Simulation summary

At the r²SCAN+rVV10//rev-vdW-DF2 level, the reaction Ru(Me-amd)2(CO)2* → Ru(Me-amd)(CO)2* + Me-amd* on Ru(0001) precovered with 3.8 NH per nm² (1.59 nm² cell, Me-amd: N,N'-dimethylacetamidinate) (remark: the same calculation in rev-vdW-DF2 missed its lab check on clean surfaces' barriers; the barrier may be far too high, as the path may not begin at the reactant's lowest pose; DFT didn't follow the whole path) shows an E_a from the adsorbed reactant of 0.64 eV and an E_TS − E(gas-phase reactant) of -3.81 eV. At the r²SCAN+rVV10//rev-vdW-DF2 level, the decomposition step of surface-bound cyclic CH2CH2CH2CH2CH2 to cyclic CH2CH2CH2CH2CH plus adsorbed H on Rh(100) (remark: the same calculation in rev-vdW-DF2 missed its lab check) shows an E_a from the adsorbed reactant of 0.41 eV and an E_TS − E(gas-phase reactant) of -0.43 eV.